Calculated properties

* Al<sub>3</sub>NbPd<sub>12</sub> [P4/mmm]: DFT-r2SCAN avg. Im ε<sub>inter</sub> for λ from 800 to 2500 nm 39
* Pd<sub>4</sub>PtW [P2/m]: DFT-r2SCAN avg. Im ε<sub>inter</sub> for λ from 800 to 2500 nm 65
* Y4AlSn3 [Pmm2]: DFT-r2SCAN avg. Im ε<sub>inter</sub> for λ from 800 to 2500 nm 19
* HgRu<sub>4</sub>Sc<sub>5</sub> [P4/mmm]: DFT-r2SCAN avg. Im ε<sub>inter</sub> for λ from 800 to 2500 nm 18
* In<sub>5</sub>Nb<sub>4</sub>Ni<sub>2</sub> [P2/m]: DFT-r2SCAN avg. Im ε<sub>inter</sub> for λ from 800 to 2500 nm 38
* Ge<sub>3</sub>SSc<sub>8</sub>Te<sub>4</sub> [R-3m]: DFT-r2SCAN avg. Im ε<sub>inter</sub> for λ from 800 to 2500 nm 7.6
* Sb<sub>2</sub>ScZr<sub>2</sub> [P4/mbm]: DFT-r2SCAN avg. Im ε<sub>inter</sub> for λ from 800 to 2500 nm 32
* BaNiP<sub>2</sub>Ru [I-4m2]: DFT-r2SCAN avg. Im ε<sub>inter</sub> for λ from 800 to 2500 nm 19
* BCa<sub>2</sub>Ni<sub>6</sub>P [R-3m]: DFT-r2SCAN avg. Im ε<sub>inter</sub> for λ from 800 to 2500 nm 43
* GaNbZn [P4/nmm]: DFT-r2SCAN avg. Im ε<sub>inter</sub> for λ from 800 to 2500 nm 33
* Co<sub>2</sub>PdTi [P4/mmm]: DFT-r2SCAN avg. Im ε<sub>inter</sub> for λ from 800 to 2500 nm 24
* AuCo<sub>2</sub>Sn<sub>4</sub> [R-3m]: DFT-r2SCAN avg. Im ε<sub>inter</sub> for λ from 800 to 2500 nm 25
* CeTcSi [Pnma]: DFT-r2SCAN avg. Im ε<sub>inter</sub> for λ from 800 to 2500 nm 40
* Ag<sub>2</sub>PdPt [R3m]: DFT-r2SCAN avg. Im ε<sub>inter</sub> for λ from 800 to 2500 nm 22
* ScTiNi2H6 [Amm2]: DFT-r2SCAN avg. Im ε<sub>inter</sub> for λ from 800 to 2500 nm 19
* Al<sub>2</sub>Ga<sub>5</sub> [P4/mbm]: DFT-r2SCAN avg. Im ε<sub>inter</sub> for λ from 800 to 2500 nm 110
* Co<sub>2</sub>Ga<sub>3</sub> [P-3m1]: DFT-r2SCAN avg. Im ε<sub>inter</sub> for λ from 800 to 2500 nm 25
* ScMoC2 [R-3m]: DFT-r2SCAN avg. Im ε<sub>inter</sub> for λ from 800 to 2500 nm 15
* Au2In3Ga [P-4m2]: DFT-r2SCAN avg. Im ε<sub>inter</sub> for λ from 800 to 2500 nm 37
* AlIr<sub>2</sub>La<sub>2</sub> [C2/c]: DFT-r2SCAN avg. Im ε<sub>inter</sub> for λ from 800 to 2500 nm 40
* Hf<sub>2</sub>Ni<sub>2</sub>Si<sub>3</sub> [Cmcm]: DFT-r2SCAN avg. Im ε<sub>inter</sub> for λ from 800 to 2500 nm 35
* Al<sub>3</sub>MnTi<sub>4</sub> [P4/mmm]: DFT-r2SCAN avg. Im ε<sub>inter</sub> for λ from 800 to 2500 nm 37
* Au<sub>2</sub>PdPt<sub>4</sub> [Cmmm]: DFT-r2SCAN avg. Im ε<sub>inter</sub> for λ from 800 to 2500 nm 62
* NbNiRh<sub>2</sub> [P4/mmm]: DFT-r2SCAN avg. Im ε<sub>inter</sub> for λ from 800 to 2500 nm 32
* Cu<sub>4</sub>Ge<sub>2</sub>Si<sub>2</sub>Y<sub>3</sub> [Immm]: DFT-r2SCAN avg. Im ε<sub>inter</sub> for λ from 800 to 2500 nm 19
* Al<sub>4</sub>IrY [Pmma]: DFT-r2SCAN avg. Im ε<sub>inter</sub> for λ from 800 to 2500 nm 24
* Ge<sub>3</sub>MoY [P6<sub>3</sub>/mmc]: DFT-r2SCAN avg. Im ε<sub>inter</sub> for λ from 800 to 2500 nm 29
* Ni<sub>3</sub>Zr<sub>7</sub> [P6<sub>3</sub>mc]: DFT-r2SCAN avg. Im ε<sub>inter</sub> for λ from 800 to 2500 nm 55
* Cu<sub>2</sub>MoPd<sub>3</sub> [P4/mmm]: DFT-r2SCAN avg. Im ε<sub>inter</sub> for λ from 800 to 2500 nm 48
* Ir<sub>5</sub>Rh [Cmmm]: DFT-r2SCAN avg. Im ε<sub>inter</sub> for λ from 800 to 2500 nm 56
* GaPtRhTi [I-4m2]: DFT-r2SCAN avg. Im ε<sub>inter</sub> for λ from 800 to 2500 nm 30
* AgCaMg<sub>2</sub> [P4/nmm]: DFT-r2SCAN avg. Im ε<sub>inter</sub> for λ from 800 to 2500 nm 34